Relaxed structures from a DFT study of the aqueous cleavage of the Si-O bond of Si(OH)3-OC2H5 (a cluster model of deposited SiO2) by water; 3 further explicit waters

They can include metastable forms and fragments. Learned potentials proposed many of the starting structures.

The reactants' complex (2 C, 16 H, 8 O and 1 Si atoms, singlet), relaxed in B3LYP-D4 in a continuum of water:
27
pbc="F F F"
C -2.226 1.217 0.738
C -1.018 1.744 1.49
O 0.212 1.203 0.961
Si 1.019 -0.106 1.547
O 0.086 -1.439 1.586
O 2.354 -0.282 0.639
O 1.438 0.279 3.084
O 0.483 1.836 -1.686
O 2.298 -1.873 -1.505
O -1.243 -2.123 -0.631
O 0.069 -0.689 -2.555
H -2.149 1.444 -0.336
H -3.14 1.693 1.127
H -2.327 0.127 0.859
H -0.944 2.837 1.393
H -1.088 1.509 2.564
H 0.205 0.267 -2.316
H 2.338 -0.896 -0.147
H 1.826 -0.406 3.647
H 1.394 2.119 -1.856
H 0.442 1.664 -0.715
H 2.073 -2.786 -1.265
H 1.503 -1.528 -1.981
H -2.157 -1.811 -0.547
H -0.855 -1.588 -1.366
H -0.183 -0.707 -3.49
H -0.411 -1.705 0.761

The products' complex (2 C, 16 H, 8 O and 1 Si atoms, singlet), relaxed in B3LYP-D4 in a continuum of water:
27
pbc="F F F"
C 1.852 1.443 -2.531
C 0.493 1.018 -2.002
O 0.475 -0.356 -1.588
Si -2.346 -0.455 0.758
O -1.775 1.067 1.055
O -1.782 -1.4 1.952
O -1.937 -0.974 -0.727
O -3.979 -0.35 0.865
O 0.787 1.457 2.028
O 1.935 -0.593 0.706
O 0.501 -2.734 1.59
H 1.819 2.496 -2.854
H 2.15 0.826 -3.394
H 2.625 1.35 -1.751
H -0.278 1.112 -2.783
H 0.188 1.66 -1.156
H -1.992 1.771 0.425
H -0.939 -1.916 1.81
H -1.012 -0.781 -1.065
H -4.511 -1.137 0.677
H 1.074 -0.46 -0.808
H -0.148 1.348 1.735
H 1.6 0.177 1.24
H 2.902 -0.53 0.71
H 1.108 -2.025 1.259
H 0.764 1.351 2.991
H 0.426 -3.364 0.856

An intermediate (2 C, 16 H, 8 O and 1 Si atoms, singlet), relaxed in B3LYP-D4 in a continuum of water:
27
pbc="F F F"
C 2.894 0.862 -2.335
C 1.39 0.834 -2.135
O 1.038 -0.223 -1.246
Si -0.526 -0.546 -0.706
O -0.838 0.96 -0.065
O -0.074 -1.771 0.336
O -1.282 -0.954 -2.127
O -2.454 -0.975 0.031
O 0.645 1.701 2.161
O -2.727 -0.834 2.665
O -0.034 -0.866 3.029
H 3.252 -0.088 -2.764
H 3.413 1.026 -1.376
H 3.173 1.677 -3.021
H 0.884 0.693 -3.109
H 1.043 1.799 -1.725
H -1.752 1.152 0.19
H 0.864 -1.999 0.235
H -0.69 -0.987 -2.892
H -2.797 -1.833 -0.265
H -2.58 -0.946 1.028
H 0.182 1.521 1.311
H 1.578 1.807 1.922
H -3.117 0.014 2.926
H -1.773 -0.782 2.936
H 0.275 0.053 2.849
H 0.016 -1.293 2.148

An intermediate (2 C, 16 H, 8 O and 1 Si atoms, singlet), relaxed in B3LYP-D4 in a continuum of water:
27
pbc="F F F"
C 2.351 0.627 1.739
C 1.402 0.95 0.593
O 0.288 0.061 0.582
Si -1.38 0.652 0.496
O -0.989 1.51 -0.924
O -1.852 -0.987 0.273
O -1.301 1.309 2.053
O -0.689 -2.207 -1.644
O -0.162 -0.068 -2.963
O 1.234 -2.333 0.005
O -3.042 1.211 0.354
H 3.22 1.304 1.719
H 2.72 -0.408 1.668
H 1.845 0.746 2.711
H 1.061 1.995 0.68
H 1.934 0.871 -0.374
H -1.73 2.05 -1.236
H -2.816 -1.063 0.22
H -0.489 1.084 2.529
H -0.397 0.581 -2.246
H -1.257 -1.765 -0.903
H -0.446 -1.419 -2.262
H 0.786 0.054 -3.126
H 0.905 -1.427 0.3
H 2.133 -2.189 -0.327
H -3.501 1.27 1.202
H 0.172 -2.41 -1.117

An intermediate (2 C, 16 H, 8 O and 1 Si atoms, singlet), relaxed in B3LYP-D4 in a continuum of water:
27
pbc="F F F"
C 1.616 0.816 -2.896
C 0.541 1.13 -1.874
O 0.311 -0.009 -1.01
Si -1.466 -0.374 -0.132
O -1.208 1.112 0.598
O -0.712 -1.733 0.486
O -2.002 -0.441 -1.706
O -2.946 -0.633 0.679
O 0.78 0.861 2.624
O 2.331 -0.186 0.659
O -0.236 -1.666 3.226
H 1.781 1.694 -3.541
H 1.319 -0.032 -3.533
H 2.571 0.569 -2.405
H -0.417 1.352 -2.358
H 0.82 1.991 -1.246
H -1.962 1.389 1.142
H 0.124 -2.015 0.087
H -2.965 -0.509 -1.777
H -3.324 -1.518 0.584
H 1.101 -0.093 -0.389
H 0.105 1.097 1.953
H 1.899 0.232 1.451
H 3.057 0.407 0.412
H -0.474 -1.773 2.277
H 0.439 0.013 2.992
H -1.082 -1.681 3.7
